Q: What does r²SCAN give for monoclinic As2 B5 N3 (space group Cm) (ε_biax = +2% in the (001) plane)?
A: The cell length a is 9.745 Å, the length of lattice vector b is 2.965 Å, the c-axis length is 7.166 Å, the crystal density is 4.554 g/cm^3, the mean nearest-neighbor separation is 1.681 Å and the shortest bond length from As to its first coordination sphere is 1.976 Å.

Task: estimate the PBEsol result for tetragonal In2 Mg1 Se4 (space group P-42m).
Answer: me* 0.13 m₀

Task: estimate the EAM (force field) result for tetragonal Fe2 Ni1 Pt1 (space group P4/mmm).
Answer: bulk modulus 173 GPa

Q: What does r2SCAN+rVV10 give for trigonal Bi2 Pb2 S5 (space group P3m1) (ordering with P3m1 symmetry, 36% of pairs unlike) (remark: doubtful: it includes the strain energy of another functional's geometry)?
A: The total energy with respect to the P-3m1 configuration with 29% unlike-atom pairs is 23.67 meV per atom.

Q: What does rVV10 give for phenanthrene (C14H10) (pressure: 3 GPa) (remark: doubtful: the cell isn't fully relaxed)?
A: The calculated band gap is 2.46 eV.

Task: estimate the rMS-RPBEl result for monoclinic Au1 Cl3 (space group P2_1/c) (ε_biax = +2.25% in the (001) plane).
Answer: median optical transition energy E_med 4.813 eV

Task: estimate the r²SCAN result for rhombohedral Co2 Hg1 Rh1 Sc4 (space group R-3m) (ε_biax = -1.2% in the (0001) plane) (remark: doubtful).
Answer: volume 17.4 A^3/atom

Task: estimate the HSE06 result for trigonal Cd7 Hg1 S6 Se2 (space group P3m1).
Answer: calculated smallest direct gap 1.463 eV and median optical transition energy E_med 6.376 eV

Q: What does SOGGA give for Mo2IrPt5 (space group Amm2) (-2% biaxial strain in the (001) plane)?
A: The volume is 14.4 A^3/atom.

Q: What does rVV10 give for triclinic C5H5NTe3 (space group P-1) (remark: without LO-TO splitting)?
A: The highest optical phonon frequency at Γ is 3030 cm⁻¹.

Task: estimate the mBEEF result for orthorhombic Ag2 Al1 Ga1 Mg12 (space group Cmmm) (ε_biax = -0.5% in the (001) plane).
Answer: calculated band gap 0.00 eV

Task: estimate the PET-OMat-S (machine-learned potential) result for In2B2Al3Sb7 (space group R3m).
Answer: lowest zone-center optical phonon frequency (negative if imaginary) 23.57 cm⁻¹

Task: estimate the CAM-B3LYP result for Tl3SeO4F (space group I4/mcm).
Answer: calculated band gap 7.08 eV

Task: estimate the SevenNet-l3i5+D3(BJ) (machine-learned potential) result for trigonal S4 Se2 Ti1 Zr2 (space group P3m1) (ε_[11-20] = +3%, uniaxial).
Answer: E_strain 5.745 meV per atom and σ_uniaxial (tensile > 0) 2.803 GPa

Q: What does PET-OMAD-S (machine-learned potential) give for orthorhombic ordered Ta0.5Nb0.5Al3 (space group Amm2)?
A: The transverse acoustic velocity vT in polycrystalline form is 3.857 km/s and the ΘD (elastic) is 507.9 K.

Task: estimate the PBEsol result for tetragonal Cu6 Ir1 Ni1 (space group P4/mmm) (ε_biax = +2% in the (001) plane).
Answer: near-Fermi-level density of states (DOS, window half-width ≈ 0.2 eV) 0.666 states/eV per atom, E_strain 1.411 meV per atom and avg. in-plane stress (+ = tension) 0.994 GPa